First-principles data

| Formula | Functional | Work of separation [J/m²] | Minimum interfacial distance [Å] | Interfacial dipole energy [eV] |
|---|---|---|---|---|
| BiNbO₄(010)/BeSe(110) | r2SCAN+rVV10 | 0.294 | 3.25 | -0.546 |